Calculations on thallium hexafluoroarsenate (TlAsF₆) (R3̄) with r2SCAN+rVV10 yield a largest acousto-optic figure of merit for longitudinal sound of 19.69 10⁻¹⁵ s³/kg, a largest Brillouin figure n⁷p²/ρv of 168.4 10⁻⁹ m² s/kg and a change of the mean refractive index with pressure of 20.27 10⁻³ per GPa.

Calculations on lead metaniobate (PbNb₂O₆) (C2/c) with r2SCAN+rVV10 yield a largest acousto-optic figure of merit for longitudinal sound of 8.56 10⁻¹⁵ s³/kg, a largest Brillouin figure n⁷p²/ρv of 384.4 10⁻⁹ m² s/kg, a change of the mean refractive index with pressure of 7.11 10⁻³ per GPa and a largest stress-optic coefficient of 11.1 per TPa.

With r2SCAN+rVV10, we obtain for scheelite hafnium germanate a largest acousto-optic figure of merit for longitudinal sound of 1.13 10⁻¹⁵ s³/kg, a largest Brillouin figure n⁷p²/ρv of 25.0 10⁻⁹ m² s/kg, a change of the mean refractive index with pressure of -0.86 10⁻³ per GPa and a largest stress-optic coefficient of 4.47 per TPa.

Calculations on ordered CdSe₀.₂₅S₀.₇₅ (P4̄3m) with r2SCAN+rVV10 yield a largest acousto-optic figure of merit for longitudinal sound of 9.34 10⁻¹⁵ s³/kg, a largest Brillouin figure n⁷p²/ρv of 38.0 10⁻⁹ m² s/kg, a change of the mean refractive index with pressure of -3.10 10⁻³ per GPa and a largest stress-optic coefficient of 36.57 per TPa.